Calculated properties

We ran optB88-vdW on L12 Ni3Fe (+1.2% (001) biaxial strain) and found that its density of states within about 0.2 eV of the Fermi energy is 0.818 states/eV per atom, its average Fermi velocity is 2.672 10⁵ m/s, its spin polarization P close to the Fermi level is -62.79 %, its highest spin moment of any atom is 2.845 μ_B, its strain energy per atom is 2.519 meV/atom and its mean in-plane normal stress in the tension-positive convention is 2.829 GPa. As measured, unstrained Ni3Fe (Cu3Au type, Pm-3m) has an ordered moment of 2.97 μB (for Fe, ordered, neutron diffraction).
When RhPdCuAl (space group F-43m) (+3% (111) biaxial strain) is calculated with r2SCAN+D3(BJ), the density of states within about 0.2 eV of the Fermi energy is 0.253 states/eV per atom, the average Fermi velocity is 6.787 10⁵ m/s, the strain energy per atom is 27.12 meV/atom and the mean in-plane normal stress in the tension-positive convention is 10.58 GPa.